DFT results

CuNbPd6 (space group P4/mmm), neutral Va_Nb, 32 atoms per supercell, pure elements as reference; optB88-vdW (remark: doubtful: it includes the strain energy of another functional's geometry); defect formation energy 3.1 eV
AlNb3V8 (space group P3m1), Ti_V (site 2 of 4), 1-in-24 replacement; r²SCAN+SOC; DOS within ~0.4 eV of E_F 1.105 states/eV per atom
GeSi6Sn (space group Amm2), neutral Ge_Si (next to 2 Ge and 2 Si), calculated in a cell of 64 atoms; HSE06; calculated largest E_g near the Fermi energy 0.696 eV; calculated energy gap between occupied and unoccupied states 0.696 eV
CdPPt5 (space group P4/mmm), Al_Cd, 1-in-4 replacement; PBEsol; DOS within ~0.4 eV of E_F 0.389 states/eV per atom
Fe6P4Zr (space group P-6m2), neutral Fe_P (9-fold site), calculated in a cell of 33 atoms; LDA; DOS within ~0.4 eV of E_F 0.755 states/eV per atom
GaPtZr4 (space group P4/mcc); HSE06; calculated bandgap energy 0.0 eV
AsS (space group P212121), neutral S_i, calculated in a cell of 32 atoms; LDA; calculated largest E_g near the Fermi energy 1.161 eV; calculated energy gap between occupied and unoccupied states 1.161 eV [experiment: undoped AsS (realgar, P21/c): band gap 2.5 eV]
Ca3Ga4Si2 (space group C2/m), (110) face, film thickness 7.8 Å; PBEsol; DOS within ~0.2 eV of E_F 0.519 states/eV per atom
AuLa3Rh (space group Cmcm); PET-MAD-S 1.6 (machine-learned potential); Hill shear modulus 12.24 GPa; aggregate Young's modulus Y (VRH) 33.74 GPa; VRH Poisson's ratio 0.379; polycrystalline longitudinal sound velocity 2.771 km/s; shear sound speed (polycrystalline) 1.224 km/s; Debye temperature from elastic constants 133.7 K
S4Se6Sn4Zr (space group P3m1); DD-RSH-CAM; calculated largest E_g near the Fermi energy 1.487 eV; calculated energy gap between occupied and unoccupied states 1.487 eV
Mo3S4Te4V (space group Imm2), neutral Va_Mo (4-fold site), 24 atoms per supercell, pure elements as reference; rVV10 (remark: doubtful: it relaxed to a cell whose proportions differ from the given one's by over 8%); defect formation energy 3.2 eV
GdVO4 (space group I41/amd), Zr substituting for V, 16.7% Zr; N12; total spin moment m_s of the cell 41 μ_B; largest on-site spin moment 6.752 μ_B
CdI6Pb2 (space group P-31m); r²SCAN+D3(BJ) (remark: doubtful); average electron effective mass 0.62 m_e
Ir2MgSc3 (space group P4/mmm), Cd_Mg, 1-in-4 replacement; r2SCAN; unit-cell edge length a 3.135 Å; average distance from the dopant site to its 12 nearest neighbors 3.253 Å; change in cell volume per atom -1.523 %
Al4AuSc5 (space group P4/mmm), (110) face, film thickness 4.8 Å; HSE06 (remark: doubtful: it includes the strain energy of another functional's geometry); surface energy γ 1.3 J m⁻²
MnCoSn4, (100) film, about 10 Å thick, with Pb for the outermost Sn; HSE06; calculated bandgap energy 0.0 eV
Cd3O12Sn3W (space group R3), neutral Va_O (site 1 of 4), calculated in a cell of 38 atoms; DD-PBE0; calculated largest E_g near the Fermi energy 2.840 eV; calculated energy gap between occupied and unoccupied states 2.840 eV
F6FeY (space group Fm-3m), (001) face, film thickness 12.3 Å; PBEsol; largest on-site spin moment 4.062 μ_B
MoNb5 (space group P4/mmm), Mn_Nb (site 1 of 3), 1-in-20 replacement; r²SCAN+rVV10; DOS within ~0.4 eV of E_F 1.059 states/eV per atom
InAl2P2As (space group I-4m2), (100) surface, 8.0 Å film; r²SCAN+D4; ionization energy 5.6 eV
InPd (space group Pm-3m); vdW-DF2; DOS within ~0.4 eV of E_F 0.375 states/eV per atom
FeSc6Zn5 (space group Immm), (001) face, film thickness 6.9 Å; r2SCAN; average distance from each atom to its closest neighbor 2.761 Å; film thickness t from the outermost nuclear positions 4.604 Å; minimum nearest-neighbour distance 2.722 Å
Al2As4BGa (space group Pmm2), Ge_Ga, 1-in-4 replacement; r2SCAN; ΔE_sub 1.6 eV
Sc5C (space group R-3m), O substituting for C, 1 in 4; HISS; DOS within ~0.4 eV of E_F 0.882 states/eV per atom